| formula | case | functional | remark | trap energy ET − EV for the +2/+1 transition, with respect to the Si₀.₇₅Ge₀.₂₅ valence band [eV] |
|---|---|---|---|---|
| an O vacancy near the interface of SiO2 on Si0.75Ge0.25(110) strained to Si | 2.6 Å into the amorphous SiO2 from interface 2, at a site bonded to 2 Si | HISS | one site in one model; a metastable level in HSE06; the carrier is trapped on other atoms nearby; its rebonding leaves an atom further out short of a bond; the same calculation in HSE06 missed its lab check | 0.05 |